Simulation summary

Compound  Symmetry  Case  experiment  Theory  Calculated direct band gap [eV]
K3Sb (tripotassium antimonide)  P63/mmc  at a pressure of 3 GPa  K3Sb (α, P63/mmc) at ambient pressure: band gap 1.1 eV  HSE06  1.319
SnZnSSe  -  sheet, -1% in-plane uniaxial strain perpendicular to the shortest lattice vector  -  HSE06  1.104
Mg2CdCaSe4  Cm  +1% biaxial strain in the (001) plane  -  HSE06@PBE  2.740
Al2BN3  P63mc  -  -  TASK  5.818